First-principles data

1. SrCu2Al3 (P6/mmm): RPA on RPBE's orbitals, for r²SCAN's lowest face surface energy γ (RPA) 1.18 J/m^2
2. hexagonal RbHf$_2$TaN$_4$ (P$\bar{6}$m2, hexagonal): RPA on RPBE's orbitals, for r²SCAN+rVV10's lowest face surface energy γ (RPA) 0.59 J/m^2